First-principles data

| compound | symmetry | functional | isomer shift δ(¹²¹Sb) [mm/s] |
|---|---|---|---|
| GdSbO2Br2 | P4mm | r²SCAN+rVV10, calibrated | -8.61 |